DFT results

gas-phase reaction RuCp2 + H2 → RuCpH + CpH | ωB97M(2)//PBE0-D3(BJ) (remark: not checked against measurements; the saddle lies below the separated products; oxidative addition wasn't searched) | H_TS − ΣH(separated reactants) at 298 K, one step 211.2 kJ/mol
Si0.5Ge0.5(100)-(2×1), with one H on each dimer atom, C atom (in C2H5O2; bonded to 3 H and C) of reacted acetic acid (turned into C2H5O2 (with H from the slab, on Si)), coverage 0.82 per nm² | r2SCAN on r2SCAN+rVV10 geometries (remark: one random arrangement of the alloy; other products may be lower) | C Bader charge (ground state) 0.01 e | q_Bader(C) with the core hole (hole charge included) -1.08 e | screening electrons gained by the adsorbate with the core hole (Bader count, which overstates charge transfer) 0.12
reaction CH3C(O)CHC(O)CHO* + O* → CH3C(O)CHC(O)CO* + OH* on the Cu(111) surface | optB88-vdW//rev-vdW-DF2 (remark: the same calculation in rev-vdW-DF2 missed its lab check; the barrier may be too low, as DFT didn't follow the whole path) | energy barrier measured from the isolated adsorbed reactants 0.91 eV
aqueous conversion of [Zr(C4H3O6)(OH)(H2O)3] (pentagonal bipyramidal, singlet, ligand bound by 1 alcohol O and 2 carboxyl O, protonated at alcohol O) to [Zr(C4H4O6)(OH)2(H2O)] (octahedral, singlet, ligand bound by 1 alcohol OH and 2 carboxyl O, protonated at alcohol O and coordinated alcohol O), balanced by liquid water; ligand, in any protonation state: L-tartrate | PBE0-D3(BJ)/SMD//B3LYP-D4 with no outer waters (remark: not checked against measurements) | ΔG° at 25 °C -0.2 kJ/mol
gaseous NMe3, name: trimethylamine | binary-encounter-Bethe (BEB) theory on Hartree-Fock orbitals with an ωB97M-V threshold (remark: not checked against measurements) | total EI cross section (70 eV) 10.8 Å² | total EI cross section (100 eV) 10.6 Å² | total EI cross section (200 eV) 8.42 Å² | total EI cross section (500 eV) 4.95 Å² | total EI cross section (1000 eV) 3.00 Å²
MeOH adsorbed on Ru(0001), with a quarter layer of O in hcp hollows (2×2), coverage 0.99 per nm², intact | vdW-DF2 | shortest O_ads–Ru_surf bond distance 2.34 angstrom
B occupying an interstitial site at the (113) twin boundary of C54-structured TiSi2, 1.4 solute atoms per nm², with a the shortest axis and c the longest | r²SCAN | minimum B-Si internuclear distance 2.00 angstrom | minimum B-Ti internuclear distance 2.41 angstrom | Bader partial charge on the B solute -1.94 e | expansion normal to the boundary relative to the clean boundary 0.00 angstrom
gas-phase reaction Si(OCH3)3(CH2CH2CH3) + SiH3OH → Si(OCH3)2(OSiH3)(CH2CH2CH3) + CH3OH, second reactant: a molecular model of a lone silanol, in its smallest model; surface modeled: silica | PBE0-D3(BJ)//ωB97X-D3(BJ) (remark: not checked against measurements) | enthalpy change from reactants to products at 298 K -22.4 kJ/mol